Simulation summary

- orthorhombic lanthanum borate, CB electrons: HSE06 + spin-orbit coupling S (300 K, doping 1e+18 cm⁻³) -702 μV K⁻¹, S (300 K, doping 1e+19 cm⁻³) -504 μV K⁻¹, S (300 K, doping 1e+20 cm⁻³) -307 μV K⁻¹, S (300 K, doping 1e+21 cm⁻³) -123 μV K⁻¹